orthorhombic Zn2Cd3Se2Te3 in Imm2, (100)-oriented surface, film thickness 6.5 Å by PBEsol -> electron affinity (EA) 3.9 eV
orthorhombic PtVB in Cmcm, (100)-oriented surface, film thickness 9.3 Å by r2SCAN+SOC -> WF 4.8 eV
tetragonal CuTa in P4/nmm, (110)-oriented surface, film thickness 7.9 Å by r2SCAN -> mean density of states in a window of roughly ±0.2 eV centred on E_F 0.825 states/eV per atom
monoclinic SnKFBr2 in P2_1/m, neutral native fluorine interstitial, relative to the pure elements, supercell of 30 atoms by r2SCAN (remark: doubtful: it includes the strain energy of another functional's geometry) -> formation energy -1.7 eV
orthorhombic Ag2K3F7 in Ccce by MS-B86bl -> mean density of states in a window of roughly ±0.4 eV centred on E_F 0.249 states/eV per atom
tetragonal Ga3Re in P4_2/mnm, (100)-oriented surface, film thickness 9.7 Å by BEEF-vdW -> mean density of states in a window of roughly ±0.2 eV centred on E_F 0.481 states/eV per atom
La2RuAlO6 in R-3, (11-20) surface, 8.3 Å film by PBEsol -> surface energy 1.4 J/m²
rhombohedral Al3In2Sc3N8 in R3m by optB86b-vdW (remark: doubtful: it includes the strain energy of another functional's geometry) -> formation enthalpy -1.2 eV/atom